{"formula": "B in place of Si at the (113) twin boundary in C54-phase TiSi2", "case": "2.79 solute atoms per nm², with a the shortest axis and c the longest", "xc": "r2SCAN meta-GGA", "minimum B-Si distance [Å]": 2.03, "minimum B-Ti distance [Å]": 2.46, "net Bader charge of the B solute atom [e]": -1.95, "normal expansion relative to the clean grain boundary [Å]": -0.20}